Computed values

HSE06@PBE predicts that the (100) surface plane of α-cristobalite silicon dioxide (5.0 Å slab) has an E_vac − E_CBM of 2.3 eV. Experimentally, SiO2 (amorphous) has an electron affinity of 0.9 eV (300 K, approximate). HSEsol gives the (110) surface plane of orthorhombic HfSi2C3 (Cmc2_1) (9.9 Å slab) an E_vac − E_CBM of 2.7 eV.